With r2SCAN+rVV10, we obtain for the (100) surface of BeCdSn2As4 [I-4] (14.5 Å film) a calculated E_g^dir of 1.076 eV.
Calculations on S4 Sb6 Se2 Te3 [Cm, monoclinic] with LDA yield a calculated E_g^dir of 0.364 eV.
With rev-vdW-DF2+U, we obtain for the Be1 S2 Zn1 (110) surface [Pmn21, orthorhombic] (film 9.7 angstroms in thickness) a calculated E_g^dir of 1.926 eV.
With HSE06, we obtain for the ordered In0.25Ga0.75P0.25Sb0.75 (010) surface [P1, triclinic] (film 8.5 angstroms in thickness) a calculated E_g^dir of 1.642 eV.
With HSE03, we obtain for the Ca2 Cd1 Sb2 (100) surface [Pnma, orthorhombic] (film 10.7 angstroms in thickness) a calculated E_g^dir of 1.160 eV.
With rMS-RPBEl, we obtain for S3 Se1 Sn1 Zr1 [Pmn21, orthorhombic] a calculated E_g^dir of 0.994 eV.
Calculations on the Mg2 Ra1 S3 (010) surface [Immm, orthorhombic] (film 5.2 angstroms in thickness) with HLE16 yield a calculated E_g^dir of 3.938 eV.
With HSE06, we obtain for the In1 Po1 Rb1 (110) surface [Cmcm, orthorhombic] (film 8.9 angstroms in thickness) a calculated E_g^dir of 0.703 eV.